β-Ga2O3, Li(Ga) center, charge 0, spin 1, on the Ga site with 4 O at a mean 1.84 Å, about C1 symmetry, nucleus: Li with 4 O at 1.81 to 1.97 Å, part of the defect, 1.97 Å from the atom with the most spin by HSE06 -> smallest-magnitude principal value of the ⁷Li hyperfine tensor -0.77 MHz, intermediate-magnitude principal value of the ⁷Li hyperfine tensor -2.06 MHz, ⁷Li A-tensor eigenvalue with the largest absolute value -6.01 MHz